* clean molybdenum (110) versus OH-terminated amorphous SiO2 (4.1 OH/nm²), initial uptake of tricarbonyl(trimethylenemethane)ruthenium after the inhibitor 3-hexyne (100 Pa; a full layer wherever it stays), gas-phase precursor at a pressure of 10 Pa: transition-state theory on rev-vdW-DF2//r2SCAN+rVV10 (no better than guessing on published processes) (remark: this method missed its lab check on sticking probabilities; first steps on ideal surfaces, not a film's selectivity; one patch of a glass that a learned potential made; the limits are for a further step that takes 1 s or no time; the reference surface relaxed to a lower form; the slab has a lower form; this approach missed its lab check on selectivity; uptake on Mo(110) is rough) lower bound on log10 of the ratio of uptake rates, Mo(110) to SiO2, at 250 °C -13.3, lower bound on log10 of the ratio of uptake rates, Mo(110) to SiO2, at 350 °C -11.4, upper bound on log10 of the uptake-rate ratio, Mo(110) to SiO2, at 250 °C -11.0, upper bound on log10 of the uptake-rate ratio, Mo(110) to SiO2, at 350 °C -7.3